DFT results

perovskite modification of BaTiO3, Amm2 phase, (110) film biaxially strained by -2%, pseudocubic setting with a ≤ b by r2SCAN+rVV10 (remark: not checked against measurements) → mean polar displacement Δ_Ti along a 0.114 Å, average b-axis polar displacement of titanium atoms 0.113 Å, site-averaged Ti polar displacement δc 0.000 Å
O-deficient perovskite SrTiO3 with 1 O-site vacancy and 2 O-site N per 4 f.u., most favorable arrangement found, cell and ions relaxed, space group P1, referred to pseudo-cubic axes a ≤ b ≤ c by r2SCAN+rVV10 (remark: not checked against measurements; omits the quantum motion that keeps real SrTiO3 non-polar; includes local shifts around the defects) → mean polar displacement Δ_Ti along a 0.003 Å, average b-axis polar displacement of titanium atoms 0.082 Å, site-averaged Ti polar displacement δc 0.015 Å
perovskite-phase BaTiO3 with 1 nitrogen and 1 fluorine co-substituted for oxygen in every 8 formula units, zero-stress geometry with Cm symmetry, lowest-energy atomic arrangement found, axes chosen so that apc ≤ bpc ≤ cpc by LDA (remark: not checked against measurements; includes local shifts around the defects) → mean polar displacement Δ_Ti along a 0.013 Å, average b-axis polar displacement of titanium atoms 0.013 Å, site-averaged Ti polar displacement δc 0.105 Å
rutile TiO2 with 1 Mg for Ti and 1 O vacancy in 16 formula units, lowest arrangement found, stress-free, space group Cm, the ideal rutile cell's axes a ≤ b by r2SCAN+rVV10 (remark: not checked against measurements; undoped rutile TiO2 comes out much too soft; includes local shifts around the defects) → mean polar displacement Δ_Ti along a 0.020 Å, average b-axis polar displacement of titanium atoms 0.020 Å, site-averaged Ti polar displacement δc 0.044 Å
Sr-site-substituted SrTiO3 in the perovskite structure (4 Ba per 8 f.u.), one quasi-random cell, (110) film at +2% biaxial strain, space group Cc, pseudocubic axes a ≤ b by PBEsol (remark: not checked against measurements; for one orientation of the dopants; omits the quantum motion that keeps real SrTiO3 non-polar; includes local shifts around the defects) → mean polar displacement Δ_Ti along a 0.093 Å, average b-axis polar displacement of titanium atoms 0.093 Å, site-averaged Ti polar displacement δc 0.139 Å
perovskite CaTiO3 with 1 Mg for Ca in 8 formula units, stress-free, space group Pm, pseudocubic axes a ≤ b ≤ c by LDA (remark: not checked against measurements; includes local shifts around the defects) → mean polar displacement Δ_Ti along a 0.001 Å, average b-axis polar displacement of titanium atoms 0.000 Å, site-averaged Ti polar displacement δc 0.049 Å
perovskite modification of CaTiO3, (001) film clamped to the lattice of SrRuO3, space group Pmn21, pseudocubic axes a ≤ b by r2SCAN+rVV10 (remark: not checked against measurements) → mean polar displacement Δ_Ti along a 0.114 Å, average b-axis polar displacement of titanium atoms 0.114 Å, site-averaged Ti polar displacement δc 0.000 Å
perovskite-phase SrTiO3 with 1 gallium and 1 tantalum co-substituted for titanium in every 8 formula units, lowest arrangement found, stress-free, space group R3, pseudocubic axes a ≤ b ≤ c by r2SCAN+rVV10 (remark: not checked against measurements; functionals disagree on whether it's polar; omits the quantum motion that keeps real SrTiO3 non-polar; includes local shifts around the defects) → mean polar displacement Δ_Ti along a 0.028 Å, average b-axis polar displacement of titanium atoms 0.028 Å, site-averaged Ti polar displacement δc 0.028 Å
a (001) superlattice of perovskite SrTiO3 and SrHfO3, 1 and 1 cation planes in turn, stress-free, space group Pc, pseudocubic axes a ≤ b by r2SCAN+rVV10 (remark: not checked against measurements; its symmetry isn't settled; omits the quantum motion that keeps real SrTiO3 non-polar) → mean polar displacement Δ_Ti along a 0.097 Å, average b-axis polar displacement of titanium atoms 0.097 Å, site-averaged Ti polar displacement δc 0.005 Å
rutile-phase TiO2 containing 1 Mg in place of Ti and 1 vacant O site per 8 formula units, most stable configuration found, (001)-oriented film, 0% in-plane biaxial strain, Cm symmetry, axes of the ideal rutile cell, a ≤ b by PBEsol (remark: not checked against measurements; undoped rutile TiO2 comes out much too soft; includes local shifts around the defects) → mean polar displacement Δ_Ti along a 0.001 Å, average b-axis polar displacement of titanium atoms 0.001 Å, site-averaged Ti polar displacement δc 0.099 Å
perovskite SrTiO3 with 1 Sc for Ti and 1 F for O in 4 formula units, lowest arrangement found, stress-free, space group P1, pseudocubic axes a ≤ b ≤ c by PBEsol (remark: not checked against measurements; functionals disagree on how polar it is; omits the quantum motion that keeps real SrTiO3 non-polar; includes local shifts around the defects) → mean polar displacement Δ_Ti along a 0.018 Å, average b-axis polar displacement of titanium atoms 0.008 Å, site-averaged Ti polar displacement δc 0.049 Å
La/Sc co-substituted Sr2TiO4 (Ruddlesden-Popper phase, 1 La replacing Sr and 1 Sc replacing Ti in 4 f.u.), lowest arrangement found, stress-free, space group P1, the ideal Ruddlesden-Popper cell's axes a ≤ b by LDA (remark: not checked against measurements; includes local shifts around the defects) → mean polar displacement Δ_Ti along a 0.003 Å, average b-axis polar displacement of titanium atoms 0.012 Å, site-averaged Ti polar displacement δc 0.027 Å
rutile-phase TiO2 containing 2 Al in place of Ti and 1 vacant O site per 16 formula units, lowest arrangement found, (100) film at 0% biaxial strain, space group Fmm2, the ideal rutile cell's axes by LDA (remark: not checked against measurements; functionals give different space groups; undoped rutile TiO2 comes out much too soft; includes local shifts around the defects) → mean polar displacement Δ_Ti along a 0.034 Å, average b-axis polar displacement of titanium atoms 0.034 Å, site-averaged Ti polar displacement δc 0.000 Å, ionic polarisation using formal charges 7.9 μC/cm²
Sr-site-substituted SrTiO3 in the perovskite structure (1 Ba per 8 f.u.), stress-free, space group P1, pseudocubic axes a ≤ b ≤ c by LDA (remark: not checked against measurements; functionals disagree on how polar it is; omits the quantum motion that keeps real SrTiO3 non-polar; includes local shifts around the defects) → mean polar displacement Δ_Ti along a 0.014 Å, average b-axis polar displacement of titanium atoms 0.019 Å, site-averaged Ti polar displacement δc 0.012 Å
(Mg, La) co-substituted perovskite SrTiO3 (1 Mg on Ti sites and 2 La on Sr sites per 8 formula units), most favorable arrangement found, cell and ions relaxed, space group P1, referred to pseudo-cubic axes a ≤ b ≤ c by LDA (remark: not checked against measurements; functionals disagree on how polar it is; omits the quantum motion that keeps real SrTiO3 non-polar; includes local shifts around the defects) → mean polar displacement Δ_Ti along a 0.010 Å, average b-axis polar displacement of titanium atoms 0.021 Å, site-averaged Ti polar displacement δc 0.023 Å
Si-substituted anatase TiO2 (3 Si on Ti sites per 8 formula units), single quasirandom supercell with P2 symmetry at zero stress, a ≤ b along the ideal anatase axes by LDA (remark: not checked against measurements; includes local shifts around the defects) → mean polar displacement Δ_Ti along a 0.001 Å, average b-axis polar displacement of titanium atoms 0.001 Å, site-averaged Ti polar displacement δc 0.000 Å, ionic polarisation using formal charges 0.1 μC/cm²
perovskite SrTiO3 with 1 Ba for Sr in 4 formula units, (001) film at +2% biaxial strain, space group Pm, pseudocubic axes a ≤ b by LDA (remark: not checked against measurements; functionals give different space groups; for one orientation of the dopants; omits the quantum motion that keeps real SrTiO3 non-polar; includes local shifts around the defects) → mean polar displacement Δ_Ti along a 0.114 Å, average b-axis polar displacement of titanium atoms 0.113 Å, site-averaged Ti polar displacement δc 0.000 Å
perovskite-phase SrTiO3 with 1 bismuth and 1 sodium co-substituted for strontium in every 4 formula units, min-energy config. found, stress = 0, SG Pm, axes apc ≤ bpc ≤ cpc by LDA (remark: not checked against measurements; omits the quantum motion that keeps real SrTiO3 non-polar; includes local shifts around the defects) → mean polar displacement Δ_Ti along a 0.035 Å, average b-axis polar displacement of titanium atoms 0.000 Å, site-averaged Ti polar displacement δc 0.153 Å
perovskite SrTiO3 supercell of 8 formula units with 2 Ti replaced by Nb and 1 Sr removed, most favorable arrangement found, cell and ions relaxed, space group P2, referred to pseudo-cubic axes a ≤ b ≤ c by LDA (remark: not checked against measurements; omits the quantum motion that keeps real SrTiO3 non-polar; includes local shifts around the defects) → mean polar displacement Δ_Ti along a 0.000 Å, average b-axis polar displacement of titanium atoms 0.000 Å, site-averaged Ti polar displacement δc 0.088 Å
TiO2:Al,F (rutile, 1 Al_Ti + 1 F_O in 8 f.u.), minimum-energy configuration among those examined, no residual stress, sp. gr. Cm, rutile parent-cell axes (a ≤ b) by LDA (remark: not checked against measurements; undoped rutile TiO2 comes out much too soft; includes local shifts around the defects) → mean polar displacement Δ_Ti along a 0.007 Å, average b-axis polar displacement of titanium atoms 0.007 Å, site-averaged Ti polar displacement δc 0.052 Å, ionic polarisation using formal charges 9.0 μC/cm²
rutile-phase TiO2 containing 2 Sc in place of Ti and 1 vacant O site per 8 formula units, lowest-energy configuration found, (110) film epitaxially strained to SnO2, space group Cm, axes of the ideal rutile cell with a ≤ b by r2SCAN+rVV10 (remark: not checked against measurements; for one orientation of the dopants; undoped rutile TiO2 comes out much too soft; includes local shifts around the defects) → mean polar displacement Δ_Ti along a 0.038 Å, average b-axis polar displacement of titanium atoms 0.022 Å, site-averaged Ti polar displacement δc 0.000 Å
anatase TiO2 with 1 Hf for Ti in 8 formula units, (001) film at +2% biaxial strain, space group P2, the ideal anatase cell's axes a ≤ b by LDA (remark: not checked against measurements; includes local shifts around the defects) → mean polar displacement Δ_Ti along a 0.007 Å, average b-axis polar displacement of titanium atoms 0.007 Å, site-averaged Ti polar displacement δc 0.000 Å
(111)-oriented SrTiO3/LaScO3 perovskite superlattice, 1 and 1 cation planes in turn, stress-free, space group Pc, pseudocubic axes a ≤ b ≤ c by PBEsol (remark: not checked against measurements; omits the quantum motion that keeps real SrTiO3 non-polar) → mean polar displacement Δ_Ti along a 0.012 Å, average b-axis polar displacement of titanium atoms 0.006 Å, site-averaged Ti polar displacement δc 0.006 Å
rutile TiO2 codoped with 1 Sr_Ti and 2 Ta_Ti per 8 f.u., minimum-energy configuration among those examined, no residual stress, sp. gr. Cm, rutile parent-cell axes (a ≤ b) by PBEsol (remark: not checked against measurements; undoped rutile TiO2 comes out much too soft; includes local shifts around the defects) → mean polar displacement Δ_Ti along a 0.090 Å, average b-axis polar displacement of titanium atoms 0.090 Å, site-averaged Ti polar displacement δc 0.019 Å